First-principles data

Crystal & Case & Method & Remark & Result \\
\hline
Ge(001)-2×1 surface without adsorbates & band of the bend of GeH bonded to three Ge (2 modes per cell) at the reacting site after the step GeH4(g) → GeH3* + H* (at the two atoms of one dimer (bare Ge and bare Ge)), supercell cross-section 2.6 nm² & r²SCAN+rVV10 & the product may have lower forms & harmonic wavenumber (intensity-weighted mean) 559 cm-1; harmonic wavenumber with D in place of H 399 cm-1 \\
excess B atom in non-crystalline Ru72B28 & atom relaxed after insertion at the largest voids, unweighted mean over sites & r2SCAN & this method missed its lab check; a learned potential made the glass; single hops understate the barrier to diffusion & barrier of the easiest single hop 1.04 eV \\
interstitial C near the nitrided SiO2/4H-SiC(11-20) interface & distance 0.9 Å into a-SiO2 from interface 2, bonding: 1 N (q = +2), 1 H + 1 O + 2 Si (q = -2) & HSE06 & one site in one model & net spin moment (charge state 0) 0.00 μB; length of the C atom's shortest bond, to O (charge state 0) 1.221 Å; intrinsic atomic orbital (IAO) charge of the C atom (charge state 0) -0.18 e \\
interfacial O vacancy in the SiO2/Si(001) model 3 & 2.0 Å into the amorphous SiO2 from interface 1, total charge +1, reaction: among the atoms of Si-H-Si, a step that breaks Si-H and forms Si-Si and O-H & HISS & one path at one site in one model; the products have a lower arrangement; not checked against measurements & reaction energy (final less initial state) 1.09 eV \\